ZrN (zirconium nitride) (Fm$\bar{3}$m) by DFT (r2SCAN) → bulk electronic density of states at E$_F$ 0.323 states/(eV atom)